First-principles data

Q: What does optPBE-vdW give for the (11-20) surface plane of rhombohedral ordered Cd0.75Zn0.25S0.25Te0.75 in R3m (thickness t = 8.8 Å) (remark: doubtful: it includes the strain energy of another functional's geometry)?
A: The surface energy is 0.3 J/m².

Task: estimate the r²SCAN result for a neutral nickel-on-silicon antisite (site 7 of 8) in monoclinic NiPtSi8Ti6 in Pm (supercell of 32 atoms).
Answer: mean outward shift of the defect site's first shell of neighbours 0.002 Å and largest shift of a host atom 0.219 Å

Q: What does GGA-PBEsol give for the (100) surface plane of orthorhombic iridium tetrafluoride (IrF4) in Fdd2 (thickness t = 11.7 Å)?
A: The ionization potential is 7.3 eV.

Task: estimate the r²SCAN result for monoclinic Mo3Ta4W4 in C2/m.
Answer: lattice constant a 28.70 Å, lattice constant b 4.516 Å, lattice constant c 2.798 Å, density 16.03 g/cm³, mean distance to the nearest neighbour 2.745 Å and β of the conventional cell 93.35 °

Task: estimate the MACE-MPA-0 (machine-learned potential) result for monoclinic Ba2O2RuSe2 in C2/m.
Answer: energy of formation -1.6 eV per atom

Task: estimate the MACE-MPA-0 (machine-learned potential) result for the (11-20) surface of BaFeTeO6 in P312 (5.1 Å film).
Answer: surface energy 0.7 J/m²

Task: estimate the BEEF-vdW result for monoclinic La5O12Ta2 in C2/m (remark: doubtful: it includes the strain energy of another functional's geometry).
Answer: energy of formation -3.4 eV per atom

Task: estimate the GGA-PBEsol result for Re substituting for Ga in hexagonal YGaO3 in P63cm (1 in 6) (remark: doubtful: the moment doesn't fit the electron count, so bands are partly filled on this k-mesh).
Answer: calculated widest gap near the Fermi level 1.124 eV and calculated gap between filled and empty levels 0.000 eV

Task: estimate the r²SCAN result for substitutional zirconium on the scandium site (5-fold site) in monoclinic AlRu2Sc8 in Cm (substituted fraction x = 1/24).
Answer: density of states within about 0.4 eV of the Fermi level 0.791 states/eV per atom

Q: What does HSEsol give for monoclinic Ca2MoO5 in C2 (remark: doubtful)?
A: The hole mass (harmonic mean over directions) is 2.258 m_e.

Task: estimate the r²SCAN result for substitutional tin on the antimony site (site 1 of 2) in tetragonal Ca8Sb5Te in I-4 (substituted fraction x = 1/10) (remark: doubtful: the average over energy may be far from the value at the Fermi level itself, and can even change the other way).
Answer: density of states within about 0.4 eV of the Fermi level 0.361 states/eV per atom

Q: What does HSE give for the (001) surface plane of orthorhombic AlCaGa2InIr in Pmma (thickness t = 7.1 Å)?
A: The calculated band gap is 0.0 eV.